Task: estimate the r²SCAN+rVV10 result for hexagonal Sc2MgO (space group P6_3/mmc, #194).
Answer: bulk modulus K 84 GPa

Task: estimate the r²SCAN result for hexagonal NaAu2Zn3 (space group P6/mmm, #191).
Answer: bulk modulus K 74 GPa

Q: What does r²SCAN+rVV10 give for B33 HfPt (space group Cmcm, #63)?
A: The bulk modulus K is 196 GPa.

Task: estimate the r²SCAN+rVV10 result for rhombohedral diindium sulfide (In2S) (space group R-3m, #166).
Answer: bulk modulus K 42 GPa

Task: estimate the r²SCAN+U result for triclinic Mg4Fe3SnP16O48 (space group P-1, #2).
Answer: bulk modulus K 64 GPa

Q: What does r²SCAN give for rhombohedral Sr4Ti3Nb2O15 (space group R-3m, #166)?
A: The bulk modulus K is 194 GPa.

Q: What does r²SCAN give for tetragonal Bi7Ga16WS32 (space group I4, #79)?
A: The bulk modulus K is 26 GPa.

Task: estimate the r²SCAN result for cubic Mg16TiAl12 (space group I-43m, #217).
Answer: bulk modulus K 55 GPa

Q: What does r²SCAN give for hexagonal CaRh6SiAs3 (space group P-6m2, #187)?
A: The bulk modulus K is 193 GPa.

Q: What does r²SCAN give for Ag6Au3Cd2 (space group P-1)?
A: The bulk modulus K is 110 GPa.

Q: What does r²SCAN+rVV10 give for monoclinic Na2SnSe3 (space group P2_1/c, #14)?
A: The bulk modulus K is 18 GPa.

Task: estimate the r²SCAN result for tetragonal LaY7Pd40Sn8 (space group I4/mmm, #139).
Answer: bulk modulus K 134 GPa

Q: What does PBEsol give for cubic MoZn7 (space group Fm-3m, #225)?
A: The bulk modulus K is 120 GPa.

Q: What does r²SCAN+rVV10 give for orthorhombic PtGeS (space group Pca2_1, #29)?
A: The bulk modulus K is 154 GPa.

Q: What does r²SCAN give for NaAl(CO3)(OH)2 (space group Imma)?
A: The bulk modulus K is 61 GPa.

Task: estimate the r²SCAN result for triclinic TlTi8Nb8Sb7O48 (space group P1, #1).
Answer: bulk modulus K 108 GPa